Simulation summary

According to r²SCAN, B2N2ScTi2 (P6_3/mmc) (spin-orbit: if heavy) has a minimum over directions of the phonon-limited resistivity ρ at 300 K (r2SCAN, with SOC correction if any) of 30.83 μΩ-cm, a maximum-to-minimum directional resistivity ratio from r2SCAN with any spin-orbit coupling correction of 1.35, a ρph(77 K) from Ziman's resistivity formula of 1.40 μΩ-cm, a phonon-limited TCR at 300 K (r2SCAN, including any SOC correction) of 0.491 % per K, a τ_Drude (300 K, r2SCAN, SOC-corrected where applicable) of 10.7 fs and a plasma frequency (r2SCAN, with any SOC correction) of 3.69 eV. According to r²SCAN, CaSe3Y2 (P-3m1) has a minimum over directions of the phonon-limited resistivity ρ at 300 K (r2SCAN, with SOC correction if any) of 51.85 μΩ-cm. According to r²SCAN, GeLa3Se2 (Immm) has a minimum over directions of the phonon-limited resistivity ρ at 300 K (r2SCAN, with SOC correction if any) of 24.30 μΩ-cm. At the r²SCAN level, B6ScTi2 (P6/mmm) (spin-orbit: if heavy) shows a minimum over directions of the phonon-limited resistivity ρ at 300 K (r2SCAN, with SOC correction if any) of 6.29 μΩ-cm, a maximum-to-minimum directional resistivity ratio from r2SCAN with any spin-orbit coupling correction of 1.27, a phonon-limited TCR at 300 K (r2SCAN, including any SOC correction) of 0.546 % per K, a τ_Drude (300 K, r2SCAN, SOC-corrected where applicable) of 28.7 fs, a plasma frequency (r2SCAN, with any SOC correction) of 5.02 eV and a 300 K resistivity of 8-nm-wide square nanowires from r2SCAN, corrected for spin-orbit interaction where applicable of 19.6 μΩ-cm. According to r²SCAN, ScZrN2 (R-3m) (spin-orbit: if heavy) has a minimum over directions of the phonon-limited resistivity ρ at 300 K (r2SCAN, with SOC correction if any) of 13.16 μΩ-cm, a maximum-to-minimum directional resistivity ratio from r2SCAN with any spin-orbit coupling correction of 1.07, a ρph(77 K) from Ziman's resistivity formula of 0.74 μΩ-cm, a phonon-limited TCR at 300 K (r2SCAN, including any SOC correction) of 0.475 % per K, a τ_Drude (300 K, r2SCAN, SOC-corrected where applicable) of 8.5 fs and a plasma frequency (r2SCAN, with any SOC correction) of 6.55 eV. At the r²SCAN level, theta-copper dialuminide (spin-orbit: if heavy) shows a minimum over directions of the phonon-limited resistivity ρ at 300 K (r2SCAN, with SOC correction if any) of 5.42 μΩ-cm, a maximum-to-minimum directional resistivity ratio from r2SCAN with any spin-orbit coupling correction of 1.04, an electrical resistivity due to phonon scattering at 77 K in the Ziman approximation, using r2SCAN with any correction for spin-orbit interaction of 0.68 μΩ-cm, a phonon-limited TCR at 300 K (r2SCAN, including any SOC correction) of 0.382 % per K, a τ_Drude (300 K, r2SCAN, SOC-corrected where applicable) of 11.5 fs and a plasma frequency (r2SCAN, with any SOC correction) of 8.72 eV. At the r²SCAN level, CoGa2GeNi2 (Cmcm) shows a minimum over directions of the phonon-limited resistivity ρ at 300 K (r2SCAN, with SOC correction if any) of 3.26 μΩ-cm. At the r²SCAN level, CsCl-type AgLi (spin-orbit: if heavy) shows a minimum over directions of the phonon-limited resistivity ρ at 300 K (r2SCAN, with SOC correction if any) of 7.64 μΩ-cm, a maximum-to-minimum directional resistivity ratio from r2SCAN with any spin-orbit coupling correction of 1.00, an electrical resistivity due to phonon scattering at 77 K in the Ziman approximation, using r2SCAN with any correction for spin-orbit interaction of 1.49 μΩ-cm, a phonon-limited TCR at 300 K (r2SCAN, including any SOC correction) of 0.362 % per K, a τ_Drude(300 K) of 10.7 fs and an intraband plasma energy at the r2SCAN level of 7.74 eV. According to r²SCAN, AlBe15C8 (F-43m) (spin-orbit: if heavy) has a minimum over directions of the phonon-limited resistivity ρ at 300 K (r2SCAN, with SOC correction if any) of 5.65 μΩ-cm, a maximum-to-minimum directional resistivity ratio from r2SCAN with any spin-orbit coupling correction of 1.00, an electrical resistivity due to phonon scattering at 77 K in the Ziman approximation, using r2SCAN with any correction for spin-orbit interaction of 0.09 μΩ-cm, a phonon-limited TCR at 300 K of 0.747 % per K, a τ_Drude (300 K, r2SCAN, SOC-corrected where applicable) of 46.1 fs and a plasma frequency (r2SCAN, with any SOC correction) of 4.33 eV. According to r²SCAN, B4CdNbZr2 (P-6m2) (spin-orbit: if heavy) has a minimum over directions of the phonon-limited resistivity ρ at 300 K (r2SCAN, with SOC correction if any) of 12.43 μΩ-cm, a maximum-to-minimum directional resistivity ratio from r2SCAN with any spin-orbit coupling correction of 4.82, an electrical resistivity due to phonon scattering at 77 K in the Ziman approximation, using r2SCAN with any correction for spin-orbit interaction of 2.20 μΩ-cm, a phonon-limited TCR at 300 K (r2SCAN, including any SOC correction) of 0.403 % per K, a τ_Drude (300 K, r2SCAN, SOC-corrected where applicable) of 15.2 fs and a plasma frequency (r2SCAN, with any SOC correction) of 4.36 eV. According to r²SCAN, BNb2S MAX phase (spin-orbit: if heavy) has a minimum over directions of the phonon-limited resistivity ρ at 300 K (r2SCAN, with SOC correction if any) of 17.19 μΩ-cm, a maximum-to-minimum directional resistivity ratio from r2SCAN with any spin-orbit coupling correction of 1.43, a ρph(77 K) from Ziman's resistivity formula of 2.07 μΩ-cm, a phonon-limited TCR at 300 K (r2SCAN, including any SOC correction) of 0.401 % per K, a τ_Drude (300 K, r2SCAN, SOC-corrected where applicable) of 10.5 fs and a plasma frequency (r2SCAN, with any SOC correction) of 4.95 eV. At the r²SCAN level, Zr6C2ON2 (C2/m) (spin-orbit: if heavy) shows a minimum over directions of the phonon-limited resistivity ρ at 300 K (r2SCAN, with SOC correction if any) of 25.87 μΩ-cm, a maximum-to-minimum directional resistivity ratio from r2SCAN with any spin-orbit coupling correction of 1.99, an electrical resistivity due to phonon scattering at 77 K in the Ziman approximation, using r2SCAN with any correction for spin-orbit interaction of 3.09 μΩ-cm, a phonon-limited TCR at 300 K (r2SCAN, including any SOC correction) of 0.441 % per K, a τ_Drude (300 K, r2SCAN, SOC-corrected where applicable) of 12.8 fs and an intraband plasma energy at the r2SCAN level of 3.22 eV. At the r²SCAN level, Be2Ga2Nb3Si2 (Immm) (spin-orbit: if heavy) shows a minimum over directions of the phonon-limited resistivity ρ at 300 K (r2SCAN, with SOC correction if any) of 13.09 μΩ-cm, a maximum-to-minimum directional resistivity ratio from r2SCAN with any spin-orbit coupling correction of 2.74, an electrical resistivity due to phonon scattering at 77 K in the Ziman approximation, using r2SCAN with any correction for spin-orbit interaction of 2.13 μΩ-cm, a phonon-limited TCR at 300 K (r2SCAN, including any SOC correction) of 0.411 % per K, a τ_Drude (300 K, r2SCAN, SOC-corrected where applicable) of 21.4 fs and a plasma frequency (r2SCAN, with any SOC correction) of 3.26 eV. According to r²SCAN, Al4Ni2SiZr (I4/mmm) (spin-orbit: if heavy) has a minimum over directions of the phonon-limited resistivity ρ at 300 K (r2SCAN, with SOC correction if any) of 13.03 μΩ-cm, a maximum-to-minimum directional resistivity ratio from r2SCAN with any spin-orbit coupling correction of 2.57, a ρph(77 K) from Ziman's resistivity formula of 2.08 μΩ-cm, a phonon-limited TCR at 300 K (r2SCAN, including any SOC correction) of 0.379 % per K, a τ_Drude (300 K, r2SCAN, SOC-corrected where applicable) of 13.2 fs and a plasma frequency (r2SCAN, with any SOC correction) of 4.76 eV. At the r²SCAN level, N5ScZr4 (I4/m) shows a minimum over directions of the phonon-limited resistivity ρ at 300 K (r2SCAN, with SOC correction if any) of 13.05 μΩ-cm. At the r²SCAN level, CuGaLiMg (F-43m) (spin-orbit: if heavy) shows a minimum over directions of the phonon-limited resistivity ρ at 300 K (r2SCAN, with SOC correction if any) of 5.82 μΩ-cm, a maximum-to-minimum directional resistivity ratio from r2SCAN with any spin-orbit coupling correction of 1.00, an electrical resistivity due to phonon scattering at 77 K in the Ziman approximation, using r2SCAN with any correction for spin-orbit interaction of 0.86 μΩ-cm, a phonon-limited TCR at 300 K (r2SCAN, including any SOC correction) of 0.375 % per K, a τ_Drude (300 K, r2SCAN, SOC-corrected where applicable) of 15.6 fs and a plasma frequency (r2SCAN, with any SOC correction) of 7.34 eV. According to r²SCAN, Ca2Cu3Li2Zn12 (R-3m) (spin-orbit: if heavy) has a minimum over directions of the phonon-limited resistivity ρ at 300 K (r2SCAN, with SOC correction if any) of 12.42 μΩ-cm, a maximum-to-minimum directional resistivity ratio from r2SCAN with any spin-orbit coupling correction of 1.46, an electrical resistivity due to phonon scattering at 77 K in the Ziman approximation, using r2SCAN with any correction for spin-orbit interaction of 2.60 μΩ-cm, a phonon-limited TCR at 300 K (r2SCAN, including any SOC correction) of 0.360 % per K, a τ_Drude (300 K, r2SCAN, SOC-corrected where applicable) of 10.8 fs and a plasma frequency (r2SCAN, with any SOC correction) of 5.36 eV. At the r²SCAN level, zirconium silicon sulfide (ZrSiS) (P4/nmm) (spin-orbit: if heavy) shows a minimum over directions of the phonon-limited resistivity ρ at 300 K (r2SCAN, with SOC correction if any) of 13.76 μΩ-cm, a maximum-to-minimum directional resistivity ratio from r2SCAN with any spin-orbit coupling correction of 7.41, a ρph(77 K) from Ziman's resistivity formula of 1.42 μΩ-cm, a phonon-limited TCR at 300 K (r2SCAN, including any SOC correction) of 0.418 % per K, a τ_Drude (300 K, r2SCAN, SOC-corrected where applicable) of 39.8 fs and a plasma frequency (r2SCAN, with any SOC correction) of 2.52 eV. At the r²SCAN level, BeGeZr (P6_3/mmc) (spin-orbit: if heavy) shows a minimum over directions of the phonon-limited resistivity ρ at 300 K (r2SCAN, with SOC correction if any) of 16.14 μΩ-cm, a maximum-to-minimum directional resistivity ratio from r2SCAN with any spin-orbit coupling correction of 1.00, an electrical resistivity due to phonon scattering at 77 K in the Ziman approximation, using r2SCAN with any correction for spin-orbit interaction of 1.68 μΩ-cm, a phonon-limited TCR at 300 K (r2SCAN, including any SOC correction) of 0.411 % per K, a τ_Drude (300 K, r2SCAN, SOC-corrected where applicable) of 49.8 fs and a plasma frequency (r2SCAN, with any SOC correction) of 2.47 eV. At the r²SCAN level, Ni3Si2 (P2_1/m) (spin-orbit: if heavy) shows a minimum over directions of the phonon-limited resistivity ρ at 300 K (r2SCAN, with SOC correction if any) of 11.75 μΩ-cm, a maximum-to-minimum directional resistivity ratio from r2SCAN with any spin-orbit coupling correction of 2.24, an electrical resistivity due to phonon scattering at 77 K in the Ziman approximation, using r2SCAN with any correction for spin-orbit interaction of 2.17 μΩ-cm, a phonon-limited TCR at 300 K (r2SCAN, including any SOC correction) of 0.378 % per K, a τ_Drude (300 K, r2SCAN, SOC-corrected where applicable) of 13.6 fs and a plasma frequency (r2SCAN, with any SOC correction) of 4.75 eV. At the r²SCAN level, BSi3Zr5 (P6_3/mcm) (spin-orbit: if heavy) shows a minimum over directions of the phonon-limited resistivity ρ at 300 K (r2SCAN, with SOC correction if any) of 59.43 μΩ-cm, a maximum-to-minimum directional resistivity ratio from r2SCAN with any spin-orbit coupling correction of 3.15, an electrical resistivity due to phonon scattering at 77 K in the Ziman approximation, using r2SCAN with any correction for spin-orbit interaction of 16.62 μΩ-cm, a phonon-limited TCR at 300 K (r2SCAN, including any SOC correction) of 0.374 % per K, a τ_Drude (300 K, r2SCAN, SOC-corrected where applicable) of 6.2 fs and a plasma frequency (r2SCAN, with any SOC correction) of 2.70 eV. At the r²SCAN level, C2O2Ti3 (R-3m) (spin-orbit: if heavy) shows a minimum over directions of the phonon-limited resistivity ρ at 300 K (r2SCAN, with SOC correction if any) of 48.67 μΩ-cm, a maximum-to-minimum directional resistivity ratio from r2SCAN with any spin-orbit coupling correction of 8.29, an electrical resistivity due to phonon scattering at 77 K in the Ziman approximation, using r2SCAN with any correction for spin-orbit interaction of 3.26 μΩ-cm, a phonon-limited TCR at 300 K of 0.489 % per K, a τ_Drude (300 K, r2SCAN, SOC-corrected where applicable) of 15.5 fs and a plasma frequency (r2SCAN, with any SOC correction) of 2.14 eV. At the r²SCAN level, Pd5Zn2 (I4/mmm) (spin-orbit: if heavy) shows a minimum over directions of the phonon-limited resistivity ρ at 300 K (r2SCAN, with SOC correction if any) of 3.41 μΩ-cm, a maximum-to-minimum directional resistivity ratio from r2SCAN with any spin-orbit coupling correction of 1.43, an electrical resistivity due to phonon scattering at 77 K in the Ziman approximation, using r2SCAN with any correction for spin-orbit interaction of 0.67 μΩ-cm, a phonon-limited TCR at 300 K (r2SCAN, including any SOC correction) of 0.354 % per K, a τ_Drude (300 K, r2SCAN, SOC-corrected where applicable) of 34.9 fs and a plasma frequency (r2SCAN, with any SOC correction) of 6.08 eV. According to r²SCAN, B8Be2Ti5 (Cmmm) has a minimum over directions of the phonon-limited resistivity ρ at 300 K (r2SCAN, with SOC correction if any) of 13.16 μΩ-cm. According to r²SCAN, C9Mo7Sc2 (P-6m2) (spin-orbit: if heavy) has a minimum over directions of the phonon-limited resistivity ρ at 300 K (r2SCAN, with SOC correction if any) of 32.86 μΩ-cm, a maximum-to-minimum directional resistivity ratio from r2SCAN with any spin-orbit coupling correction of 6.44, an electrical resistivity due to phonon scattering at 77 K in the Ziman approximation, using r2SCAN with any correction for spin-orbit interaction of 2.64 μΩ-cm, a phonon-limited TCR at 300 K of 0.497 % per K, a τ_Drude (300 K, r2SCAN, SOC-corrected where applicable) of 9.6 fs and a plasma frequency (r2SCAN, with any SOC correction) of 3.34 eV. At the r²SCAN level, AlOTi2 (P6_3/mmc) (spin-orbit: if heavy) shows a minimum over directions of the phonon-limited resistivity ρ at 300 K (r2SCAN, with SOC correction if any) of 47.30 μΩ-cm, a maximum-to-minimum directional resistivity ratio from r2SCAN with any spin-orbit coupling correction of 1.71, an electrical resistivity due to phonon scattering at 77 K in the Ziman approximation, using r2SCAN with any correction for spin-orbit interaction of 3.78 μΩ-cm, a phonon-limited TCR at 300 K of 0.429 % per K, a τ_Drude (300 K, r2SCAN, SOC-corrected where applicable) of 10.5 fs and a plasma frequency (r2SCAN, with any SOC correction) of 2.92 eV. At the r²SCAN level, MgN8Sc7 (Fm-3m) (spin-orbit: if heavy) shows a minimum over directions of the phonon-limited resistivity ρ at 300 K (r2SCAN, with SOC correction if any) of 19.71 μΩ-cm, a maximum-to-minimum directional resistivity ratio from r2SCAN with any spin-orbit coupling correction of 1.00, an electrical resistivity due to phonon scattering at 77 K in the Ziman approximation, using r2SCAN with any correction for spin-orbit interaction of 0.59 μΩ-cm, a phonon-limited TCR at 300 K of 0.530 % per K, a τ_Drude (300 K, r2SCAN, SOC-corrected where applicable) of 35.8 fs and a plasma frequency (r2SCAN, with any SOC correction) of 2.63 eV. According to r²SCAN, Al3Be17Co4 (I-42m) (spin-orbit: if heavy) has a minimum over directions of the phonon-limited resistivity ρ at 300 K (r2SCAN, with SOC correction if any) of 20.40 μΩ-cm, a maximum-to-minimum directional resistivity ratio from r2SCAN with any spin-orbit coupling correction of 1.05, an electrical resistivity due to phonon scattering at 77 K in the Ziman approximation, using r2SCAN with any correction for spin-orbit interaction of 0.80 μΩ-cm, a phonon-limited TCR at 300 K of 0.529 % per K, a τ_Drude (300 K, r2SCAN, SOC-corrected where applicable) of 29.6 fs and a plasma frequency (r2SCAN, with any SOC correction) of 2.83 eV. According to r²SCAN, C49 titanium disilicide (Cmcm) has a minimum over directions of the phonon-limited resistivity ρ at 300 K (r2SCAN, with SOC correction if any) of 13.06 μΩ-cm. According to r²SCAN, shandite-type In2Ni3Se2 (spin-orbit: if heavy) has a minimum over directions of the phonon-limited resistivity ρ at 300 K (r2SCAN, with SOC correction if any) of 31.12 μΩ-cm, a maximum-to-minimum directional resistivity ratio from r2SCAN with any spin-orbit coupling correction of 1.85, an electrical resistivity due to phonon scattering at 77 K in the Ziman approximation, using r2SCAN with any correction for spin-orbit interaction of 6.58 μΩ-cm, a phonon-limited TCR at 300 K (r2SCAN, including any SOC correction) of 0.357 % per K, a τ_Drude (300 K, r2SCAN, SOC-corrected where applicable) of 13.2 fs and an intraband plasma energy at the r2SCAN level of 3.18 eV. At the r²SCAN level, BCLi2 (P-6m2) (spin-orbit: if heavy) shows a minimum over directions of the phonon-limited resistivity ρ at 300 K (r2SCAN, with SOC correction if any) of 6.49 μΩ-cm, a maximum-to-minimum directional resistivity ratio from r2SCAN with any spin-orbit coupling correction of 49.29, an electrical resistivity due to phonon scattering at 77 K in the Ziman approximation, using r2SCAN with any correction for spin-orbit interaction of 0.68 μΩ-cm, a phonon-limited TCR at 300 K (r2SCAN, including any SOC correction) of 0.452 % per K, a τ_Drude (300 K, r2SCAN, SOC-corrected where applicable) of 23.3 fs and a plasma frequency (r2SCAN, with any SOC correction) of 4.67 eV. At the r²SCAN level, C2NO2Sc6 (P-3m1) (spin-orbit: if heavy) shows a minimum over directions of the phonon-limited resistivity ρ at 300 K (r2SCAN, with SOC correction if any) of 20.39 μΩ-cm, a maximum-to-minimum directional resistivity ratio from r2SCAN with any spin-orbit coupling correction of 8.28, an electrical resistivity due to phonon scattering at 77 K in the Ziman approximation, using r2SCAN with any correction for spin-orbit interaction of 1.22 μΩ-cm, a phonon-limited TCR at 300 K (r2SCAN, including any SOC correction) of 0.483 % per K, a τ_Drude (300 K, r2SCAN, SOC-corrected where applicable) of 19.3 fs and an intraband plasma energy at the r2SCAN level of 2.97 eV.